Task: estimate the r2SCAN + harmonic transition-state theory result for Cl diffusing interstitially in TiAlN$_2$ [I4$_1$/amd] (direction of highest diffusivity, parallel to the (001) plane, at equilibrium Cl replaces one N and pushes it off its site) (remark: not checked against measurements; the small cell strains the interstitial, raising its energy; the small cell strains the saddle, raising its energy; a lower path may have been missed; most of the impurity would be trapped at vacancies, so a measured diffusivity would be lower).
Answer: log10 diffusivity (m²/s, T = 100 °C) -55.9, log10 diffusivity (m²/s, T = 400 °C) -34.3, log10 diffusivity (m²/s, T = 800 °C) -24.3, effective activation energy of diffusivity, −k$_B$ d(ln D)/d(1/T), at 400 °C 3.58 eV and log₁₀ of the diffusivity prefactor in m²/s at 400 °C -7.5

Task: estimate the HSE06 hybrid DFT result for Cr$_\text{Zr}$ in orthorhombic PbZrO$_3$ (chemical potentials referenced to the elemental phases) (remark: a hybrid suits this metal reservoir poorly; not checked against measurements).
Answer: formation energy for E$_F$ in the middle of the band gap 4.43 eV, preferred defect charge q with the electron chemical potential at mid-gap -1 e, formation energy E$_f$ of the defect with charge +2 for a Fermi level at the top of the valence band 4.56 eV, formation energy E$_f$ of the defect with charge +1 for a Fermi level at the top of the valence band 4.84 eV, formation energy E$_f$ of the defect with charge 0 for a Fermi level at the top of the valence band 5.54 eV and formation energy E$_f$ of the defect with charge -1 for a Fermi level at the top of the valence band 6.39 eV

Task: estimate the r2SCAN meta-GGA result for Rh dissolved interstitially in a-SiCN:H with 21% H (charge state +3, ground-state site in each structural model, averaged over models) (remark: this method missed its lab check; the glass is a bond-switching model; the guest binds to a flaw of the glass in some cells).
Answer: shortest Rh–X distance (X = any atom) 1.84 angstrom

Task: estimate the r2SCAN meta-GGA result for GaN [F$\bar{4}$3m] (under (111)[1$\bar{1}$0] shear, all other stress components relaxed).
Answer: volume strain ε$_V$ under 1.4% applied shear strain 0.0 %, volume strain ε$_V$ under 3.5% applied shear strain 0.0 %, volume strain ε$_V$ under 7% applied shear strain -0.1 %, volume strain ε$_V$ under 10.5% applied shear strain -0.4 %, volume strain ε$_V$ under 14% applied shear strain -0.7 % and volume strain ε$_V$ under 17.5% applied shear strain -1.1 %

Task: estimate the HSE06-D3(BJ)//r2SCAN+rVV10 result for the etch step (*Ge)(*Si)(*SiH)GeH + F2(g) → (*Si)(*SiH)GeHF + *GeF (F2 breaking the Ge-Ge back bond) on Si0.5Ge0.5(100)-(2×1), with one H on each dimer atom (at the Ge that starts bonded to H at 1.54, Si at 2.40, Si at 2.46 and Ge at 2.44 Å, whose 2.44 Å bond breaks, 1.22 nm² cell) (remark: its k-points omit Γ, so the gap may be too wide; one random arrangement of the alloy).
Answer: calculated E$_g$ of the thin slab before reaction, surface states included 2.07 eV, E$_{HOMO}$ − E$_{vac}$ of the slab before reaction -5.26 eV, E$_{LUMO}$ − E$_{vac}$ of the slab before reaction -3.19 eV, calculated gap between the highest occupied and lowest unoccupied levels of the thin slab, surface states included, after the step and loss of any gaseous product 2.19 eV, E$_{HOMO}$ − E$_{vac}$ of the slab (after the step, any gaseous product desorbed) -5.53 eV and E$_{LUMO}$ − E$_{vac}$ of the slab (after the step, any gaseous product desorbed) -3.33 eV

Q: What does RPBE give for the Ta$_\text{Mo}$–N$_\text{S}$ complex in molybdenite (MoS$_2$) [P6$_3$/mmc] (2H polytype, at the measured lattice, charge -1, Cs symmetry, local vibrational mode: the highest of 3, mainly a stretch of Ta-N)?
A: The harmonic wavenumber is 586 cm-1.

Q: What does r2SCAN+rVV10 give for a C atom (bonded to 3 H and C; 2.3 Å above the adsorbate-free surface's top heavy atom; one of 3 alike) of intact adsorbed Hf(NEtMe)4 on bare bixbyite In2O3(111) (coverage 0.56 per nm²)?
A: The bond distance R(C–H) is 1.09 angstrom and the C–C bond length is 1.52 angstrom.

Q: What does transition-state theory on r2SCAN+rVV10 give for the reaction CH3(g) + H* → CH4(g) (abstraction by a radical) at a surface N atom on H-covered InN(000-1) (H on three top atoms in four, 1.30 nm² cell) (remark: this method missed its lab check on barriers)?
A: The log rate (base 10, s⁻¹ per free site) with the gas at 1 Torr as the initial state, at 400 °C is 2.2, the log rate (base 10, s⁻¹ per free site) with the gas at 1 Torr as the initial state, at 550 °C is 2.5 and the log rate (base 10, s⁻¹ per free site) with the gas at 1 Torr as the initial state, at 700 °C is 2.8.

Q: What does optB88-vdW on rev-vdW-DF2 geometries give for an ordered monolayer of the sulfonic acid C6H6O3S (R-SO3H → RSO3* + H*, R = phenyl, H* on a surface anion) on bare monoclinic HfO$_2$(001) substrate (areal density 3.79 nm⁻², 2-molecule supercell) (remark: this kind of calculation missed its lab check; such changes were mostly too negative; the surface may rebuild to a lower form)?
A: The work function shift ΔΦ on coating (vacuum-level step, excluding band bending) is -1.86 eV.

Task: estimate the ωB97M-V/SMD//B3LYP-D4 with no outer waters result for the aqueous conversion of [Pb(CH2N5)2(H2O)3] (roughly square pyramidal, singlet, ligand bound by 2 ring N) to [Pb(CH2N5)2(H2O)2] (seesaw, singlet, ligand bound by 2 ring N) (balanced by liquid water; ligand, in any protonation state: 5-aminotetrazolate) (remark: not checked against measurements).
Answer: standard Gibbs free energy change at 25 °C -9.1 kJ mol⁻¹

Task: estimate the rev-vdW-DF2 result for bond scission in SiCl$_2$SiCl$_3$* to give SiCl$_3$* and SiCl$_2$* on NiSi(010) with a mixed Ni–Si termination (axis convention b < a < c) (remark: this method missed its lab check; the saddle has no imaginary mode on a rigid slab).
Answer: energy barrier for the surface reaction from the adsorbed initial state 0.31 eV

Q: What does HISS give for vacant O site near the boundary between HfO$_2$ and GaN(0001) (depth 1.5 Å in a-HfO$_2$ from interface 2 with the N face (000$\bar{1}$) of GaN, site with 3 Hf neighbours) (remark: one site in one model; one charge is only metastable; the glass itself may hold the carrier; the same calculation in HSE06 missed its lab check)?
A: The ε(-1/-2) − E$_{VBM}$, GaN is 4.56 eV.

Task: estimate the binary-encounter-Bethe (BEB) theory on G0W0 levels//ωB97X-D3(BJ) result for gaseous Sn(iPr)(NMe2) (name: (dimethylamido)(isopropyl)tin) (remark: not checked against measurements).
Answer: electron-impact total ionization cross section (TICS) at 50 eV 22.0 Å², electron-impact total ionization cross section (TICS) at 70 eV 22.7 Å², electron-impact total ionization cross section (TICS) at 100 eV 21.6 Å², electron-impact total ionization cross section (TICS) at 200 eV 16.6 Å², electron-impact total ionization cross section (TICS) at 500 eV 9.52 Å² and electron-impact total ionization cross section (TICS) at 1000 eV 5.71 Å²

Task: estimate the HISS result for Se on Si's site near the interface of pseudomorphic Si0.75Ge0.25 on Si(001) (in Si$_{0.75}$Ge$_{0.25}$, 2.1 Å from interface 1, bonded to 4 Si atoms) (remark: one site in one model; the same calculation in HSE06 missed its lab check).
Answer: ε(+2/+1) − E$_{VBM}$, Si$_{0.75}$Ge$_{0.25}$ 0.52 eV and ε(+1/0) − E$_{VBM}$, Si$_{0.75}$Ge$_{0.25}$ 0.91 eV

Task: estimate the HSE06 on r2SCAN+rVV10 geometries result for K-doped, O-deficient tetragonal Hf$_{0.5}$Zr$_{0.5}$O$_2$ (P42/nmc) with K on 6.25% of cation sites and compensating vacancies on 4.69% of O sites (σ = 0, single SQS configuration, Hf$_{15}$Zr$_{15}$K$_2$O$_{61}$) (remark: not checked against measurements; a more distorted form of the stress-free polar phase is lower; the tetragonal cell is distorted, and is tetragonal only on average).
Answer: highest occupied energy level vs. that of the polar Pca2_1 polymorph, aligned on the anions -0.11 eV and ΔE$_C$ relative to the polar Pca21 phase (aligned at the anions) 0.52 eV

Q: What does HSE06 hybrid DFT give for interstitial Fe near the interface of SiO2 on Si(001) (model 2) (1.5 Å into the Si from interface 1, bonded to 4 O at charge +2, bonded to 6 Si at charge -2) (remark: one site in one model; includes a wider rearrangement of the stack; the defect moves or rebonds away from this site; a charge may be bound only by the small cell)?
A: The E$_t$ − E$_v$ (+1/0), Si is 1.08 eV, the E$_c$ − E(+1/0), Si is 0.04 eV, the (+1/0) charge transition level above the a-SiO$_2$ VBM is 4.85 eV and the depth of the (+1/0) defect level below the conduction band edge of amorphous SiO$_2$ is 2.63 eV.